Simulation summary

crystal	space group	functional	Re ε<sub>r</sub> at 633 nm wavelength	ε<sub>2</sub> at 633 nm
AlN<sub>8</sub>Ti<sub>7</sub>	Fm-3m	DFT-r2SCAN	-7.9	3.2
CoFe<sub>2</sub>V	F-43m	DFT-r2SCAN	9.7	30
IrPtSn2	P-3m1	DFT-r2SCAN	-8.1	14
Ag<sub>2</sub>GeSrTe<sub>4</sub>	I222	r²SCAN+rVV10	13	4.7
AlGaO<sub>2</sub>	R-3m	DFT-r2SCAN	12	11
Ag<sub>3</sub>SbSe<sub>4</sub>	I-42m	r²SCAN+rVV10	6.7	2.8
Al<sub>8</sub>CuIr<sub>2</sub>	Immm	DFT-r2SCAN	9.5	27
Mg8Ni2Rh	C2/m	DFT-r2SCAN	-3.8	17
CoMg<sub>3</sub>Y<sub>4</sub>	P4/mmm	DFT-r2SCAN	-1.6	13
Ag<sub>3</sub>AlGa<sub>2</sub>	Pmmn	DFT-r2SCAN	-24	26
As<sub>8</sub>AuNi<sub>3</sub>	R-3	DFT-r2SCAN	14	37
H<sub>2</sub>Ni<sub>2</sub>Th	P6/mmm	DFT-r2SCAN	-8.6	17
GeY	I4<sub>1</sub>/amd	DFT-r2SCAN	7.4	16
PS<sub>3</sub>Sc<sub>8</sub>Se<sub>4</sub>	R-3m	DFT-r2SCAN	-3.8	5.5
Ti2WC3	C2/m	DFT-r2SCAN	3.2	10
Cr<sub>2</sub>Si<sub>2</sub>U	I4/mmm	DFT-r2SCAN	7.5	23
Ga<sub>5</sub>Pd	P2<sub>1</sub>/m	DFT-r2SCAN	-2.1	32
Fe	R-3m	DFT-r2SCAN	-3.7	21
La<sub>3</sub>Pd<sub>4</sub>	Cmcm	DFT-r2SCAN	-1.7	14
Mg<sub>6</sub>SnZn	P4/mmm	DFT-r2SCAN	-22	19
AcAg<sub>2</sub>Ge<sub>2</sub>	I4/mmm	DFT-r2SCAN	1.1	12
CNb<sub>3</sub>S<sub>3</sub>	P2<sub>1</sub>/m	DFT-r2SCAN	4.1	21
WCo2Ni	P4/mmm	DFT-r2SCAN	3.3	48
Sc2ZrRh	P4/mmm	DFT-r2SCAN	-0.88	19
AuPd<sub>5</sub>Y<sub>6</sub>	Immm	DFT-r2SCAN	-6.1	9.2
BaPd2SnAs	I4/mmm	DFT-r2SCAN	-3.1	13
MgPt5Ge	P4/mmm	DFT-r2SCAN	-2.7	26
Hf<sub>3</sub>Ni	Cmcm	DFT-r2SCAN	-2.6	20
AgAuHf<sub>4</sub>N<sub>2</sub>	Amm2	DFT-r2SCAN	-0.21	23
IrLa<sub>6</sub>Zn<sub>5</sub>	Cmmm	DFT-r2SCAN	-3.1	23
MoNi<sub>3</sub>Te<sub>4</sub>	P-43m	DFT-r2SCAN	7.0	18
C<sub>2</sub>HfSe<sub>2</sub>Zr<sub>3</sub>	P3m1	DFT-r2SCAN	-1.4	12